Q: What does DFT-r2SCAN give for a Ga atom (bonded to 4 O; 2.87 Å from the defect) at interstitial H (charge +1; as a hydroxyl; nearest metals Ga at 2.6 Å, In at 2.8 Å, Ga at 2.9 Å, Zn at 3.0 Å and Zn at 3.4 Å) in a-InGaZnO4 at a low density of 4.75 g/cm³ (remark: such values missed their lab check; a learned potential made the glass)?
A: The quadrupole coupling C_Q of ⁷¹Ga is 20.0 MHz and the field-gradient asymmetry η is 0.73.

Q: What does rev-vdW-DF2//r2SCAN+rVV10 give for the ligand transfer F* + AlCl(CH3)2 → Cl* + AlF(CH3)2, which hands Cl to a top Zn atom (originally bonded to 5 F) on (110) ZnF2 (1.65 nm² supercell) (remark: r2SCAN+rVV10 missed its lab check on barriers; a higher saddle may lie on the way; a lower path may exist; the product has a lower form)?
A: The overall barrier (largest rise from any state to a later one, desorption included) is 1.79 eV.

Q: What does LC-ωPBE-D3(BJ)/SMD//B3LYP-D4 give for the aqueous cleavage of the B-O bond of B(OH)F-OSi(OH)3 (a cluster model of borosilicate glass) by F⁻ (3 further explicit waters, etchant at 1 mol/L, an alternative to the lowest path found, associative path) (remark: this method missed its lab check)?
A: The Gibbs energy barrier at 25 °C (largest rise from the reactants or any minimum reached first) is 98.9 kJ/mol.

Q: What does DFT-HSE06 give for the H_i–H_i center in sinoite (Si2N2O) (lowest-energy configuration for each charge state) (remark: the pair may not be bound; not checked against measurements)?
A: The lowest principal value of the elastic dipole (positive if it expands the crystal) (charge +2, Fermi level at the valence band top) is -5.0 eV, the middle principal value of the elastic dipole (positive if it expands the crystal) (charge +2, Fermi level at the valence band top) is -4.9 eV and the highest principal value of the elastic dipole (positive if it expands the crystal) (charge +2, Fermi level at the valence band top) is -3.1 eV.

Task: estimate the HSE06-D3(BJ)//r2SCAN+rVV10 with a ωB97M-V cluster correction result for the etch step (*Si)GeH2Cl → *SiH + GeHCl(g) (GeHCl leaving) on Si(111), with one H on each top Si atom (1.15 nm² cell) (remark: r2SCAN+rVV10 missed its lab check on barriers; a lower path may exist; the products lie above the transition state; the saddle covers only part of the step).
Answer: activation barrier 1.59 eV and overall barrier (largest rise from any state to a later one, desorption included) 1.59 eV

Q: What does r2SCAN+rVV10//rev-vdW-DF2 give for an adlayer of acac on Al/Ir-terminated IrAl(110) (1.02 nm² cell, acac: acetylacetonate) (remark: not checked against measurements; the surface itself rearranges)?
A: The mean formation energy per adsorbate (2.9 per nm², against CH4(g), H2O(g) and H2(g)) is 4.47 eV.

Task: estimate the non-spin-polarized r2SCAN+rVV10//rev-vdW-DF2 result for the reaction NH3* + O* → NH2* + OH* on RuAl(100) (remark: the same calculation in rev-vdW-DF2 missed its lab check; these minima needn't be the lowest).
Answer: forward barrier from the local minimum just before the transition state 0.187 eV and reverse barrier from the local minimum just after the transition state 0.103 eV

Task: estimate the PBE0-D3(BJ)//ωB97X-D3(BJ) result for the gas-phase dissociative ionization e⁻ + CH2OH → HCHO + H⁺ + 2 e⁻ (parent molecule: hydroxymethyl radical) (remark: not checked against measurements).
Answer: thermochemical threshold energy at 0 K 14.99 eV